At the r2SCAN+U level, V₂Mn₂CsO₇Cl (space group Pma2, orthorhombic) shows a net magnetic moment μ of 0.00 μ_B/atom.
According to r2SCAN+U, FeVO(AsO4) (space group C2/c) has a net magnetic moment μ of 0.25 μ_B/atom.
At the r2SCAN+U level, FeMnSbO₆ (space group P312, trigonal) shows a net magnetic moment μ of 0.00 μ_B/atom.
According to DFT (r2SCAN), Be₂CrC₂ (space group P6₃/mmc, hexagonal) has a net magnetic moment μ of 0.00 μ_B/atom.
At the r2SCAN+U level, CoFeO3 (space group C2/m) shows a net magnetic moment μ of 0.20 μ_B/atom.
At the r2SCAN+U level, VCrF₄ (space group C2/m, monoclinic) shows a net magnetic moment μ of 0.17 μ_B/atom.
According to DFT (r2SCAN), Li₆OF₄ (space group C2/m, monoclinic) has a net magnetic moment μ of 0.00 μ_B/atom.
According to DFT (PBE), Bi₃Tl₃Cs₂ (space group R3m, rhombohedral) has a net magnetic moment μ of 0.00 μ_B/atom.
At the r2SCAN+rVV10 level, ordered Cs₁.₅Rb₀.₅O (space group P3̄m1, trigonal) shows a net magnetic moment μ of 0.00 μ_B/atom.
At the hybrid DFT (HSE06) level, MnNaF₃ (space group Cmcm, orthorhombic) shows a net magnetic moment μ of 0.00 μ_B/atom.
At the r2SCAN+U level, K2CrO3 (space group Cmc21) (remark: the magnetic order is undecided) shows a net magnetic moment μ of 0.33 μ_B/atom.
According to DFT (PBE), CuNi₅P (space group P4/mmm, tetragonal) has a net magnetic moment μ of 0.00 μ_B/atom.